Formula	Symmetry	Functional	Electrical resistivity at 300 K [uOhm cm]
Zr2PS2	R-3m	GGA-PBEsol	65